DFT results

Ga3Au9Ca2 (space group C222) by r²SCAN → Ca 3d PDOS at E_F (states/eV/Ca atom) 0.33, Au 5d PDOS at E_F (states/eV/Au atom) 0.068, Ga 4s PDOS at E_F (states/eV/Ga atom) 0.071, Ga 4p PDOS at E_F (states/eV/Ga atom) 0.35
SrLa2Ga6 (space group P6/mmm) by r²SCAN → EFG tensor eigenvalue V_zz for Sr 1.33 ×10²¹ V/m², Sr-site field-gradient asymmetry parameter 0.00, Sr NQCC (absolute value) 9.80 MHz, highest zero-field quadrupole resonance frequency of the Sr nuclei 1.63 MHz, EFG tensor eigenvalue V_zz for La 2.79 ×10²¹ V/m², La-site field-gradient asymmetry parameter 0.00
In3AsSe6 (space group P-1) by r2SCAN+rVV10 → mean In Bader volume 18.6 Å3, mean As Bader volume 18.8 Å3, mean Se Bader volume 32.9 Å3
NbAl (space group P21/m) by r²SCAN → Re(ε) at 633 nm 4.5, ε_2 at 633 nm 23
ZnRu2Ca2 (space group Immm) by r²SCAN → resistivity–mean free path product along the worst axis 58.9 ×10⁻¹⁶ Ω m²
TiMg30SrO32 (space group P4/mmm) by r2SCAN+U → EFG tensor eigenvalue V_zz for Sr 0.35 ×10²¹ V/m², Sr-site field-gradient asymmetry parameter 0.00, Sr NQCC (absolute value) 2.60 MHz, highest zero-field quadrupole resonance frequency of the Sr nuclei 0.434 MHz, EFG tensor eigenvalue V_zz for Ti -5.82 ×10²¹ V/m², Ti-site field-gradient asymmetry parameter 0.00
AlHS (space group Pnnm) by r2SCAN+rVV10 shifted to the HSE06 gap → static index of refraction (electronic only) 2.03, high-frequency dielectric constant 4.13, RI at 589 nm 2.09, long-wavelength Δn 0.067, refractive-index anisotropy at 589 nm 0.071, V_d 27
AlScSr2Te5 (space group Cmc21) by r2SCAN+rVV10 → electron m* (∥ a) 0.27 m0, m_e*[001] 0.90 m0, m_e* along b 3.0 m0